Simulation summary

| Formula | Space group | Case | Theory | Remark | Result |
|---|---|---|---|---|---|
| w-AlN | - | W incorporated on the Al sublattice, charge +2, 1 unpaired electron, no free-carrier scattering, averaged over directions | HSE06 (partly with r²SCAN force constants) + T-matrix and Boltzmann transport | the same calculation in r2SCAN missed its lab check on dopants that give free carriers; the defect's scattering is probably a little low; leaves out scattering by the defect's spin or reorientation; from a small supercell, whose images affect the defect strongly; the force constants are rough | threshold defect concentration (lowering the lattice thermal conductivity at 300 K by 10%) 1.2e+18 cm⁻³; threshold defect concentration (lowering the lattice thermal conductivity at 300 K by 50%) 2.6e+19 cm⁻³ |
| h-BN | P63/mmc | B on N's site, net spin 1 μB at charge -1 and 0 μB at charge -2 | DD-r²SCAN | such values missed their lab check | relaxation energy (charge -1, from the geometry of charge -2) 1.32 eV; relaxation energy (charge -2, from the geometry of charge -1) 0.89 eV |